Simulation summary

## orthorhombic CdHgSSe (Pmn21), neutral sulfur antisite on the selenium site (SSe), simulation box of 32 atoms
PBEsol results
theoretical E_LUMO − E_HOMO: 0.000 eV

## GaBP2 (P3m1, No. 156), Zn at the B position (site 2 of 2), site fraction 1/8
PBEsol results
theoretical E_LUMO − E_HOMO: 0.000 eV